Relaxed structures from a DFT study of the reaction O-Zr(NMe2)3* + H2O → O-Zr(NMe2)2(OH)* + HNMe2 (co-reactant's ligand exchange; following O-H* + Zr(NMe2)4 → O-Zr(NMe2)3* + HNMe2; the grafted Zr is bonded to two O and one OH of the surface) on hydroxylated monoclinic ZrO2(001), with 7.5 bridging OH per nm²

They can include metastable forms, forms that only their symmetry keeps from distorting, and reference structures, such as a clean host or a free molecule. Many lattices were held, and may come from another functional. Learned potentials proposed many of the starting structures, and made any amorphous part.

A slab (4 C, 28 H, 2 N, 73 O and 33 Zr atoms), relaxed in r2SCAN+rVV10 with the first 36 atoms held:
140
Lattice="10.2553 0 0 0 10.4642 0 0 0 30" pbc="T T F"
H 3.344 1.965 6.001
H 8.471 1.965 6.001
H 3.344 7.197 6
H 8.47 7.197 6.002
O 3.894 1.322 6.456
O 9.021 1.323 6.457
O 3.894 6.554 6.456
O 9.021 6.554 6.456
H 0.603 0.282 6.557
H 5.73 0.278 6.562
H 0.602 5.511 6.561
H 5.73 5.51 6.561
O 4.349 3.903 6.783
O 9.478 3.904 6.783
O 4.349 9.136 6.783
O 9.477 9.136 6.783
O 1.222 0.825 7.076
O 6.349 0.824 7.078
O 1.222 6.057 7.077
O 6.349 6.056 7.077
Zr 3.026 5.014 7.702
Zr 8.153 5.014 7.702
Zr 3.026 10.246 7.702
Zr 8.154 10.246 7.702
Zr 5.121 2.435 7.93
Zr 10.249 2.435 7.93
Zr 5.122 7.667 7.93
Zr 10.249 7.667 7.93
O 1.74 3.493 8.247
O 6.868 3.492 8.246
O 1.74 8.725 8.247
O 6.868 8.724 8.246
O 3.649 1.244 9.036
O 8.777 1.244 9.037
O 3.649 6.476 9.036
O 8.777 6.476 9.036
O 4.071 3.925 9.348
O 9.196 3.924 9.341
O 4.07 9.156 9.335
O 9.198 9.154 9.335
O 0.865 1.637 9.836
O 5.991 1.64 9.841
O 0.864 6.868 9.836
O 5.989 6.869 9.85
Zr 2.498 2.798 10.242
Zr 7.623 2.804 10.244
Zr 2.5 8.028 10.236
Zr 7.629 8.031 10.242
Zr 4.762 0.224 10.669
Zr 9.89 0.222 10.67
Zr 4.772 5.452 10.689
Zr 9.893 5.455 10.671
O 1.324 4.288 10.991
O 6.447 4.281 11.013
O 1.311 9.506 10.993
O 6.439 9.511 10.993
O 3.195 1.338 11.621
O 8.314 1.338 11.631
O 3.194 6.57 11.637
O 8.321 6.566 11.634
O 8.795 3.882 11.932
O 3.66 9.113 11.915
O 8.786 9.11 11.915
O 3.664 3.882 11.951
O 0.408 0.934 12.539
O 0.422 6.168 12.547
O 5.536 0.93 12.558
O 5.534 6.153 12.589
Zr 2.091 4.989 12.881
Zr 7.247 4.997 12.913
Zr 2.097 10.235 12.869
Zr 7.22 10.217 12.875
Zr 4.369 2.418 13.322
Zr 9.461 2.409 13.306
Zr 9.469 7.639 13.31
Zr 4.339 7.659 13.302
O 0.901 3.524 13.654
O 6.026 3.557 13.705
O 0.864 8.814 13.709
O 5.993 8.781 13.687
O 2.796 1.281 14.207
O 7.891 1.289 14.225
O 2.757 6.522 14.244
O 7.914 6.534 14.242
O 8.375 3.978 14.548
O 3.205 9.21 14.494
O 8.331 9.205 14.491
O 3.222 3.971 14.572
O 10.235 1.67 15.259
O 5.11 1.755 15.319
O 5.015 7.019 15.336
O 10.231 6.981 15.264
Zr 1.645 2.804 15.59
Zr 6.88 2.789 15.625
Zr 1.704 8.028 15.575
Zr 6.833 7.992 15.613
Zr 3.818 0.242 15.846
Zr 3.83 5.455 15.85
Zr 8.93 0.185 15.853
Zr 8.99 5.467 15.987
O 0.509 4.297 16.38
O 5.611 4.435 16.403
O 5.643 9.662 16.438
O 0.513 9.63 16.452
O 7.393 6.454 16.745
O 7.601 1.276 16.788
O 2.547 1.403 16.788
H 6.255 5.101 16.763
O 2.404 6.493 16.843
H 6.271 10.27 16.879
H 1.129 10.161 16.986
O 8.051 3.867 17.135
O 8.135 9.034 17.061
O 2.953 9.117 17.051
O 2.94 3.981 17.285
H 8.758 8.399 17.437
H 8.624 3.246 17.598
H 3.511 8.518 17.556
H 3.433 3.236 17.651
O 9.823 6.279 17.944
H 0.608 1.917 18.079
Zr 1.309 5.128 18.254
H 9.088 6.285 18.568
H 9.386 1.963 19.085
C 0.213 2.19 19.061
H 1.836 8.018 19.13
N 0.482 3.576 19.371
H 0.688 1.508 19.786
N 2.217 6.081 19.863
C 2.371 7.517 19.941
H 3.431 7.825 19.886
H 9.087 3.736 20.686
C 10.177 3.896 20.677
H 2.728 4.342 20.926
H 0.113 4.941 20.939
H 1.978 7.912 20.893
C 2.845 5.428 20.992
H 3.924 5.649 21.04
H 0.35 3.265 21.472
H 2.408 5.758 21.949

A slab (4 C, 28 H, 2 N, 73 O and 33 Zr atoms), relaxed in r2SCAN+rVV10 with the first 36 atoms held:
140
Lattice="10.2553 0 0 0 10.4642 0 0 0 30" pbc="T T F"
H 3.344 1.965 6.001
H 8.471 1.965 6.001
H 3.344 7.197 6
H 8.47 7.197 6.002
O 3.894 1.322 6.456
O 9.021 1.323 6.457
O 3.894 6.554 6.456
O 9.021 6.554 6.456
H 0.603 0.282 6.557
H 5.73 0.278 6.562
H 0.602 5.511 6.561
H 5.73 5.51 6.561
O 4.349 3.903 6.783
O 9.478 3.904 6.783
O 4.349 9.136 6.783
O 9.477 9.136 6.783
O 1.222 0.825 7.076
O 6.349 0.824 7.078
O 1.222 6.057 7.077
O 6.349 6.056 7.077
Zr 3.026 5.014 7.702
Zr 8.153 5.014 7.702
Zr 3.026 10.246 7.702
Zr 8.154 10.246 7.702
Zr 5.121 2.435 7.93
Zr 10.249 2.435 7.93
Zr 5.122 7.667 7.93
Zr 10.249 7.667 7.93
O 1.74 3.493 8.247
O 6.868 3.492 8.246
O 1.74 8.725 8.247
O 6.868 8.724 8.246
O 3.649 1.244 9.036
O 8.777 1.244 9.037
O 3.649 6.476 9.036
O 8.777 6.476 9.036
O 4.071 3.925 9.347
O 9.196 3.924 9.341
O 4.07 9.156 9.336
O 9.198 9.154 9.335
O 0.866 1.636 9.835
O 5.99 1.641 9.841
O 0.864 6.867 9.836
O 5.99 6.87 9.85
Zr 2.499 2.797 10.242
Zr 7.623 2.804 10.245
Zr 2.499 8.028 10.236
Zr 7.63 8.031 10.241
Zr 4.762 0.224 10.67
Zr 9.89 0.222 10.67
Zr 4.772 5.452 10.688
Zr 9.892 5.455 10.671
O 1.323 4.287 10.991
O 6.448 4.282 11.012
O 1.31 9.505 10.994
O 6.44 9.511 10.992
O 3.195 1.338 11.623
O 8.315 1.338 11.631
O 3.196 6.571 11.635
O 8.321 6.565 11.635
O 3.664 3.881 11.947
O 8.795 3.883 11.934
O 3.659 9.115 11.916
O 8.787 9.108 11.916
O 0.41 0.935 12.539
O 0.422 6.168 12.546
O 5.536 0.929 12.558
O 5.534 6.152 12.59
Zr 2.092 4.988 12.878
Zr 7.247 4.997 12.914
Zr 2.095 10.233 12.871
Zr 7.222 10.217 12.875
Zr 4.368 2.416 13.321
Zr 9.463 2.41 13.307
Zr 9.469 7.637 13.311
Zr 4.341 7.662 13.3
O 0.899 3.528 13.658
O 6.027 3.553 13.701
O 0.863 8.812 13.711
O 5.996 8.783 13.687
O 2.795 1.279 14.21
O 7.892 1.289 14.225
O 2.76 6.523 14.237
O 7.913 6.533 14.243
O 3.206 9.209 14.498
O 8.333 9.204 14.493
O 3.223 3.969 14.563
O 8.376 3.979 14.552
O 10.239 1.667 15.254
O 5.108 1.753 15.321
O 5.021 7.022 15.333
O 10.231 6.975 15.268
Zr 1.654 2.794 15.59
Zr 6.878 2.787 15.622
Zr 1.705 8.026 15.578
Zr 6.838 7.991 15.613
Zr 3.834 5.456 15.836
Zr 3.818 0.237 15.851
Zr 8.931 0.185 15.852
Zr 8.994 5.462 15.995
O 0.511 4.282 16.396
O 5.615 4.437 16.393
O 5.644 9.66 16.439
O 0.512 9.631 16.451
O 7.405 6.457 16.749
O 7.604 1.278 16.788
O 2.546 1.399 16.795
H 6.258 5.096 16.764
O 2.404 6.486 16.827
H 6.271 10.265 16.884
H 1.125 10.165 16.987
O 8.039 3.867 17.137
O 8.133 9.038 17.064
O 2.948 9.113 17.057
O 2.962 3.979 17.262
H 8.751 8.402 17.447
H 3.44 3.223 17.627
H 8.558 3.227 17.635
H 3.497 8.507 17.563
H 0.072 2.18 17.841
O 9.841 6.254 17.963
Zr 1.329 5.095 18.251
H 9.105 6.236 18.586
C 0.132 2.211 18.935
H 0.793 1.386 19.246
H 9.382 1.99 19.333
H 1.685 7.948 19.293
N 0.614 3.5 19.393
H 3.403 7.87 19.734
N 2.363 6.02 19.795
C 2.403 7.456 19.958
H 4.358 5.706 20.436
H 3.306 4.276 20.496
C 3.331 5.361 20.645
C 0.559 3.521 20.849
H 2.163 7.755 20.991
H 9.787 3.341 21.202
H 0.886 4.487 21.237
H 1.191 2.734 21.291
H 3.139 5.552 21.714

A slab (4 C, 28 H, 2 N, 73 O and 33 Zr atoms), relaxed in r2SCAN+rVV10 with the first 36 atoms held:
140
Lattice="10.2553 0 0 0 10.4642 0 0 0 30" pbc="T T F"
H 3.344 1.965 6.001
H 8.471 1.965 6.001
H 3.344 7.197 6
H 8.47 7.197 6.002
O 3.894 1.322 6.456
O 9.021 1.323 6.457
O 3.894 6.554 6.456
O 9.021 6.554 6.456
H 0.603 0.282 6.557
H 5.73 0.278 6.562
H 0.602 5.511 6.561
H 5.73 5.51 6.561
O 4.349 3.903 6.783
O 9.478 3.904 6.783
O 4.349 9.136 6.783
O 9.477 9.136 6.783
O 1.222 0.825 7.076
O 6.349 0.824 7.078
O 1.222 6.057 7.077
O 6.349 6.056 7.077
Zr 3.026 5.014 7.702
Zr 8.153 5.014 7.702
Zr 3.026 10.246 7.702
Zr 8.154 10.246 7.702
Zr 5.121 2.435 7.93
Zr 10.249 2.435 7.93
Zr 5.122 7.667 7.93
Zr 10.249 7.667 7.93
O 1.74 3.493 8.247
O 6.868 3.492 8.246
O 1.74 8.725 8.247
O 6.868 8.724 8.246
O 3.649 1.244 9.036
O 8.777 1.244 9.037
O 3.649 6.476 9.036
O 8.777 6.476 9.036
O 4.072 3.926 9.346
O 9.198 3.925 9.339
O 4.069 9.156 9.336
O 9.199 9.154 9.334
O 0.865 1.637 9.838
O 5.988 1.644 9.843
O 0.863 6.869 9.838
O 5.987 6.874 9.853
Zr 2.499 2.799 10.241
Zr 7.623 2.805 10.243
Zr 2.499 8.028 10.237
Zr 7.631 8.03 10.241
Zr 4.762 0.224 10.67
Zr 9.89 0.221 10.671
Zr 4.771 5.452 10.689
Zr 9.892 5.455 10.672
O 1.324 4.291 10.99
O 6.453 4.291 11.003
O 1.31 9.504 10.996
O 6.444 9.516 10.986
O 3.193 1.339 11.623
O 8.315 1.339 11.629
O 3.193 6.572 11.64
O 8.32 6.565 11.635
O 3.663 3.881 11.942
O 8.797 3.882 11.927
O 3.66 9.115 11.915
O 8.789 9.106 11.916
O 0.404 0.926 12.545
O 5.532 0.921 12.559
O 5.527 6.145 12.597
O 0.419 6.165 12.554
Zr 2.092 4.987 12.878
Zr 7.248 4.997 12.909
Zr 2.094 10.232 12.873
Zr 7.222 10.217 12.87
Zr 4.361 2.414 13.316
Zr 9.464 2.413 13.302
Zr 9.47 7.639 13.316
Zr 4.34 7.665 13.302
O 0.905 3.518 13.649
O 6.035 3.535 13.676
O 0.867 8.809 13.719
O 6 8.778 13.676
O 2.791 1.276 14.209
O 7.896 1.286 14.22
O 7.915 6.532 14.243
O 2.753 6.523 14.251
O 8.377 3.976 14.537
O 3.206 9.207 14.499
O 8.333 9.204 14.491
O 3.226 3.968 14.555
O 10.234 1.682 15.269
O 5.104 1.758 15.317
O 5.019 7.038 15.331
O 10.227 6.992 15.285
Zr 1.639 2.816 15.601
Zr 6.88 2.781 15.601
Zr 1.712 8.019 15.582
Zr 6.836 7.998 15.611
Zr 3.811 0.248 15.847
Zr 8.936 0.187 15.846
Zr 3.853 5.452 15.826
Zr 8.988 5.459 15.991
O 5.652 4.458 16.334
O 0.524 4.33 16.351
O 5.643 9.671 16.43
O 0.517 9.628 16.454
H 6.285 5.126 16.713
O 7.612 1.274 16.785
O 2.551 1.424 16.793
O 7.399 6.468 16.75
O 2.441 6.482 16.873
H 6.271 10.279 16.869
H 1.128 10.161 16.991
O 8.04 3.84 17.116
O 2.953 9.12 17.057
O 8.13 9.05 17.066
O 3.04 4.022 17.259
H 8.763 8.417 17.424
H 3.454 3.209 17.576
H 8.567 3.166 17.557
H 3.514 8.521 17.56
O 9.793 6.115 17.955
Zr 1.374 5.113 18.245
H 9.137 6.398 18.597
H 1.507 8.074 18.905
N 1.22 3.345 19.295
H 1.788 1.304 19.359
H 9.654 2.251 19.423
H 3.117 2.463 19.474
H 9.474 4.013 19.456
C 2.077 2.286 19.763
C 10.12 3.186 19.785
N 1.86 6.256 19.917
C 1.809 7.703 19.888
H 2.787 8.156 20.126
H 1.091 8.096 20.629
H 2.053 2.215 20.864
H 10.076 3.166 20.887
H 2.2 4.705 21.289
C 2.178 5.795 21.253
H 3.161 6.168 21.586
H 1.44 6.152 21.991

A slab (4 C, 28 H, 2 N, 73 O and 33 Zr atoms), relaxed in r2SCAN+rVV10 with the first 36 atoms held:
140
Lattice="10.2553 0 0 0 10.4642 0 0 0 30" pbc="T T F"
H 3.344 1.965 6.001
H 8.471 1.965 6.001
H 3.344 7.197 6
H 8.47 7.197 6.002
O 3.894 1.322 6.456
O 9.021 1.323 6.457
O 3.894 6.554 6.456
O 9.021 6.554 6.456
H 0.603 0.282 6.557
H 5.73 0.278 6.562
H 0.602 5.511 6.561
H 5.73 5.51 6.561
O 4.349 3.903 6.783
O 9.478 3.904 6.783
O 4.349 9.136 6.783
O 9.477 9.136 6.783
O 1.222 0.825 7.076
O 6.349 0.824 7.078
O 1.222 6.057 7.077
O 6.349 6.056 7.077
Zr 3.026 5.014 7.702
Zr 8.153 5.014 7.702
Zr 3.026 10.246 7.702
Zr 8.154 10.246 7.702
Zr 5.121 2.435 7.93
Zr 10.249 2.435 7.93
Zr 5.122 7.667 7.93
Zr 10.249 7.667 7.93
O 1.74 3.493 8.247
O 6.868 3.492 8.246
O 1.74 8.725 8.247
O 6.868 8.724 8.246
O 3.649 1.244 9.036
O 8.777 1.244 9.037
O 3.649 6.476 9.036
O 8.777 6.476 9.036
O 4.072 3.925 9.346
O 9.197 3.924 9.341
O 4.07 9.156 9.336
O 9.198 9.154 9.335
O 0.866 1.636 9.837
O 5.989 1.643 9.843
O 0.863 6.868 9.837
O 5.989 6.872 9.851
Zr 2.5 2.797 10.242
Zr 7.623 2.805 10.245
Zr 2.499 8.028 10.236
Zr 7.63 8.031 10.242
Zr 4.762 0.224 10.67
Zr 9.89 0.222 10.672
Zr 4.773 5.451 10.687
Zr 9.891 5.455 10.672
O 1.322 4.287 10.99
O 6.452 4.287 11.008
O 1.309 9.505 10.997
O 6.443 9.514 10.99
O 3.193 1.338 11.626
O 8.316 1.339 11.631
O 3.196 6.572 11.631
O 8.32 6.565 11.636
O 3.665 3.88 11.945
O 8.796 3.883 11.934
O 3.658 9.117 11.917
O 8.789 9.107 11.918
O 0.407 0.933 12.546
O 0.421 6.168 12.549
O 5.535 0.925 12.559
O 5.531 6.148 12.593
Zr 2.092 4.989 12.875
Zr 7.247 4.997 12.915
Zr 2.093 10.232 12.876
Zr 7.224 10.218 12.874
Zr 4.363 2.412 13.321
Zr 9.464 2.414 13.308
Zr 9.469 7.636 13.316
Zr 4.343 7.665 13.297
O 0.897 3.531 13.661
O 6.032 3.542 13.688
O 0.865 8.809 13.715
O 6.002 8.782 13.679
O 2.788 1.278 14.218
O 7.896 1.289 14.226
O 2.762 6.523 14.227
O 7.915 6.533 14.245
O 3.208 9.211 14.505
O 8.336 9.206 14.495
O 3.223 3.963 14.557
O 8.378 3.979 14.553
O 10.236 1.682 15.27
O 5.106 1.751 15.318
O 5.025 7.032 15.324
O 10.23 6.977 15.284
Zr 1.649 2.807 15.598
Zr 6.878 2.783 15.613
Zr 1.71 8.027 15.582
Zr 6.838 7.997 15.611
Zr 3.848 5.456 15.815
Zr 3.809 0.247 15.861
Zr 8.933 0.188 15.855
Zr 8.994 5.459 16.001
O 0.533 4.31 16.406
O 5.635 4.45 16.355
O 0.51 9.63 16.449
O 5.637 9.666 16.434
H 6.273 5.111 16.731
O 7.604 1.277 16.792
O 2.557 1.436 16.809
O 2.433 6.493 16.812
O 7.403 6.465 16.751
H 6.267 10.274 16.873
H 1.112 10.132 17.024
O 8.026 3.859 17.128
O 8.125 9.046 17.068
O 2.935 9.125 17.072
O 3.006 4.033 17.277
H 8.741 8.408 17.451
H 3.426 3.242 17.638
H 3.48 8.517 17.583
H 8.493 3.214 17.668
H 10.166 2.388 17.966
O 9.784 6.155 17.992
Zr 1.362 5.144 18.256
H 9.032 6.204 18.591
H 4.217 6.591 18.905
C 0.162 2.329 19.031
H 0.778 1.425 19.167
N 0.864 3.523 19.467
H 9.482 2.173 19.595
N 2.293 6.31 19.7
C 3.592 6.932 19.74
H 3.527 8.034 19.695
H 0.46 6.308 20.74
H 4.136 6.689 20.668
H 1.283 7.881 20.707
C 1.296 3.34 20.843
C 1.445 6.792 20.772
H 1.931 2.444 20.945
H 1.872 4.2 21.187
H 0.436 3.201 21.519
H 1.873 6.581 21.766

A slab (4 C, 28 H, 2 N, 73 O and 33 Zr atoms), relaxed in r2SCAN+rVV10 with the first 36 atoms held:
140
Lattice="10.2553 0 0 0 10.4642 0 0 0 30" pbc="T T F"
H 3.344 1.965 6.001
H 8.471 1.965 6.001
H 3.344 7.197 6
H 8.47 7.197 6.002
O 3.894 1.322 6.456
O 9.021 1.323 6.457
O 3.894 6.554 6.456
O 9.021 6.554 6.456
H 0.603 0.282 6.557
H 5.73 0.278 6.562
H 0.602 5.511 6.561
H 5.73 5.51 6.561
O 4.349 3.903 6.783
O 9.478 3.904 6.783
O 4.349 9.136 6.783
O 9.477 9.136 6.783
O 1.222 0.825 7.076
O 6.349 0.824 7.078
O 1.222 6.057 7.077
O 6.349 6.056 7.077
Zr 3.026 5.014 7.702
Zr 8.153 5.014 7.702
Zr 3.026 10.246 7.702
Zr 8.154 10.246 7.702
Zr 5.121 2.435 7.93
Zr 10.249 2.435 7.93
Zr 5.122 7.667 7.93
Zr 10.249 7.667 7.93
O 1.74 3.493 8.247
O 6.868 3.492 8.246
O 1.74 8.725 8.247
O 6.868 8.724 8.246
O 3.649 1.244 9.036
O 8.777 1.244 9.037
O 3.649 6.476 9.036
O 8.777 6.476 9.036
O 4.071 3.926 9.345
O 9.2 3.925 9.345
O 4.072 9.156 9.328
O 9.198 9.154 9.332
O 0.862 1.638 9.834
O 5.987 1.648 9.848
O 0.863 6.865 9.843
O 5.984 6.877 9.859
Zr 2.495 2.8 10.241
Zr 7.622 2.811 10.248
Zr 2.504 8.024 10.23
Zr 7.633 8.028 10.239
Zr 4.761 0.223 10.664
Zr 9.88 0.226 10.666
Zr 4.776 5.446 10.69
Zr 9.902 5.449 10.685
O 1.325 4.281 11.012
O 6.46 4.299 11.004
O 1.308 9.51 10.978
O 6.442 9.514 10.985
O 3.189 1.333 11.611
O 8.309 1.338 11.629
O 3.193 6.563 11.639
O 8.322 6.56 11.641
O 3.671 3.877 11.938
O 8.797 3.884 11.941
O 3.658 9.098 11.89
O 8.78 9.099 11.912
O 0.409 0.943 12.532
O 5.513 0.905 12.57
O 5.521 6.128 12.612
O 0.417 6.157 12.576
Zr 2.092 10.235 12.833
Zr 2.119 5 12.906
Zr 7.254 5 12.932
Zr 7.209 10.21 12.869
Zr 4.372 2.436 13.314
Zr 9.461 2.417 13.307
Zr 9.439 7.619 13.312
Zr 4.335 7.655 13.296
O 0.897 3.543 13.688
O 6.081 3.494 13.654
O 0.844 8.798 13.681
O 5.992 8.769 13.686
O 2.795 1.294 14.179
O 7.888 1.281 14.214
O 7.873 6.541 14.245
O 2.771 6.553 14.254
O 3.196 9.224 14.433
O 3.251 4.014 14.548
O 8.326 9.197 14.482
O 8.409 3.995 14.584
O 10.218 1.662 15.238
O 5.081 1.775 15.341
O 10.17 6.985 15.324
O 5.014 7.053 15.393
Zr 1.676 2.725 15.542
Zr 1.669 8.042 15.519
Zr 6.889 2.766 15.592
Zr 6.865 7.965 15.607
Zr 3.824 0.201 15.798
Zr 8.932 0.176 15.834
Zr 3.878 5.487 15.949
Zr 9.046 5.422 16.119
O 5.683 4.443 16.273
O 5.64 9.647 16.419
O 0.528 9.667 16.422
O 0.538 4.157 16.568
O 2.42 1.193 16.733
H 6.293 5.069 16.734
O 2.191 6.447 16.743
O 7.619 1.272 16.786
O 7.479 6.458 16.798
H 1.177 10.329 16.766
H 6.266 10.246 16.871
O 2.957 3.671 17.049
O 3.005 9.02 16.973
O 8.092 9.061 17.04
O 8.016 3.804 17.151
H 3.732 8.442 17.23
H 3.53 3.038 17.493
H 8.631 8.439 17.537
H 8.508 3.086 17.564
Zr 1.65 5.02 18.143
H 0.258 8.026 18.115
N 3.89 5.628 18.385
N 9.943 5.991 18.397
H 4.883 3.76 18.648
H 3.059 7.543 18.782
C 10.044 7.374 18.856
H 4.827 7.48 18.937
C 4.822 4.755 19.094
H 5.844 5.161 19.074
C 3.894 6.909 19.092
H 9.051 7.779 19.115
H 9.226 4.187 19.28
H 8.085 5.54 19.321
C 9.145 5.268 19.403
H 0.376 7.458 19.789
O 1.697 4.138 19.89
H 4.533 4.637 20.151
H 3.804 6.756 20.18
H 9.496 5.504 20.418
H 2.082 3.851 20.717
